Calculated properties

- dissociation of adsorbed SiBr3CH3 to adsorbed SiBr3 and CH3 on Si-terminated HfSi(210) (lattice constants b < c < a): optB88-vdW//rev-vdW-DF2 (remark: the same calculation in rev-vdW-DF2 missed its lab check; the path may rise further; only an estimate, as no saddle converged; further bonds break past the saddle) Ea from the adsorbed reactant 0.10 eV, transition-state energy relative to the gas-phase reactant -0.88 eV
- HCO_ads → CH_ads + O_ads on aluminum-terminated Ni2Al3(10-11): optB88-vdW//rev-vdW-DF2 (remark: the same calculation in rev-vdW-DF2 missed its lab check) Ea from the adsorbed reactant 0.65 eV
- reaction Ru(acac)* → Ru(CH3C(O)CHC(CH2)O)* + H* on Al/Ru-terminated RuAl(110), acac: acetylacetonate: RPBE//rev-vdW-DF2 Ea from the adsorbed reactant 0.46 eV
- SiH3SiH2SiH2–H bond-breaking step Si3H8* → SiH3SiH2SiH2* + H* on Si-terminated NbSi2(10-12) with 7.8 CH3O nm⁻² preadsorbed, surface cell area 1.53 nm²: optB88-vdW//rev-vdW-DF2 (remark: the same calculation in rev-vdW-DF2 missed its lab check on clean surfaces' barriers; the surface itself rearranges; an adsorbed state may be short-lived; it may split as it lands; the barrier may be too high, as the path starts above the reactants' lowest state; the layer rearranges into a higher form than its reference, and a lower one may exist) Ea from the adsorbed reactant 1.91 eV
- the reaction MoO2Br2* → MoO2Br* + Br* on Si-terminated Mo3Si(110) precovered with 11.8 O per nm², 1.35 nm² cell: optB88-vdW//rev-vdW-DF2 (remark: the same calculation in rev-vdW-DF2 missed its lab check on clean surfaces' barriers; the surface itself rearranges; the layer rearranges into a higher form than its reference, and a lower one may exist; the layer has a lower arrangement that the search missed; the saddle has no imaginary mode on a rigid slab) Ea from the adsorbed reactant 0.29 eV
- the reaction Si3H8* → SiH3SiH2SiH2* + H* on Si-terminated MnP-type RhSi(011) (axes b < a < c) precovered with 4.4 CH2CHCH2 per nm², 1.58 nm² cell: rev-vdW-DF2 (remark: this method missed its lab check on clean surfaces' barriers; the layer rearranges into a higher form than its reference, and a lower one may exist) Ea from the adsorbed reactant 1.54 eV, transition-state energy relative to the gas-phase reactant 1.09 eV
- reaction Zr(CH3CH(CH2)CH3)F3* → ZrF3* + CH3CH(CH2)CH3* on Al-terminated D023-ZrAl3(110): rev-vdW-DF2 (remark: this method missed its lab check) Ea from the adsorbed reactant 1.20 eV
- the reaction Ir(cyclo[CH2CHCHCHCHCH])(EtCp)* → Ir(EtCp)* + cyclo[CH2CHCHCHCHCH]* on Ir(100): optB88-vdW//rev-vdW-DF2 (remark: the same calculation in rev-vdW-DF2 missed its lab check; an adsorbate's ring lies on the surface, and has nearly left its metal) Ea from the adsorbed reactant 0.87 eV
- HCHO* → CH2* + O* on EtCp-precovered Rh(111) (1.9 EtCp/nm²), surface cell area 1.57 nm²: rev-vdW-DF2 (remark: this method missed its lab check on clean surfaces' barriers) Ea from the adsorbed reactant 1.03 eV, Ea,rev (from separately adsorbed products) 1.24 eV
- elementary step CH3CH(CH3)OH* → CH3CH(CH3)O* + H* on CH2CHCH2-covered Ru(0001) with 2.9 preadsorbed CH2CHCH2 per nm², surface cell area 1.02 nm²: rev-vdW-DF2 (remark: this method missed its lab check on clean surfaces' barriers) Ea from the adsorbed reactant 0.46 eV
- dissociation of adsorbed AlI3 into adsorbed AlI2 and I on the Cl-covered, Al-terminated Al3Ta(110) surface (8.6 Cl nm⁻²), surface cell area 1.4 nm²: RPBE//rev-vdW-DF2 (remark: the surface itself rearranges; the layer rearranges into a lower form than its reference; the layer has a lower arrangement that the search missed; counts from the reactant's rearranged layer; may include a further rebuilding of the surface; the reactant is unbound in this method, so this means little) Ea from the adsorbed reactant 1.38 eV
- elementary step N2H4* → NH2NH* + H* on Cl-covered Mo(110) with 5.3 preadsorbed Cl atoms per nm², surface cell area 1.12 nm²: r2SCAN+rVV10//rev-vdW-DF2 (remark: the same calculation in rev-vdW-DF2 missed its lab check on clean surfaces' barriers; the layer rearranges into a higher form than its reference, and a lower one may exist) Ea from the adsorbed reactant 0.74 eV, Ea,rev (from separately adsorbed products) 1.66 eV, ΔΔE_TS (covered − clean, each vs. gas phase) 0.43 eV
- Si2H6 decomposition (Si2H6* → 2 SiH3*) on Ni/Si-terminated NiSi(111) predosed with 1.7 CH2CHCH2 per nm², surface cell area 1.16 nm²: optB88-vdW//rev-vdW-DF2 (remark: the same calculation in rev-vdW-DF2 missed its lab check on clean surfaces' barriers; an adsorbed state may be short-lived; it may split as it lands; the saddle has no imaginary mode on a rigid slab; the surface itself rearranges; an earlier saddle may be higher) Ea from the adsorbed reactant 0.22 eV
- reaction Al(CH3CH(CH2)CH3)3* → Al(CH3CH(CH2)CH3)2* + CH3CH(CH2)CH3* on Al/Sc-terminated Al3Sc(111) precovered with 2.0 (MeCp) per nm², surface cell area 2.03 nm²: r2SCAN+rVV10//rev-vdW-DF2 (remark: the same calculation in rev-vdW-DF2 missed its lab check on clean surfaces' barriers; the surface itself rearranges) Ea from the adsorbed reactant 0.37 eV
- the reaction NiCp(NO)* → Ni(NO)* + (Cp)* on Ni-terminated δ-Ni2Si(100) (axes b < a < c) precovered with 13.4 Si per nm², 1.05 nm² cell: RPBE//rev-vdW-DF2 (remark: an adsorbed state may be short-lived; the barrier may be too high, as the path starts above the reactants' lowest state; the surface itself rearranges; DFT didn't follow the whole path) Ea from the adsorbed reactant 1.31 eV
- reaction SiCH3* → CH3* + Si* on Si-terminated IrSi(011) (axes b < a < c) precovered with 12.7 Si per nm², surface cell area 1.57 nm²: RPBE//rev-vdW-DF2 (remark: the surface itself rearranges) Ea from the adsorbed reactant 1.68 eV, Ea,rev (from separately adsorbed products) 2.01 eV